Formula & Symmetry & Case & Method & Calculated band gap [eV] \\
\hline
Al$_{5}$In$_{2}$P$_{5}$Sb$_{2}$ & R3m, No. 160 & lattice fixed to that of In$_{2}$Al$_{5}$P$_{5}$As$_{2}$ & HSE & 0.57 \\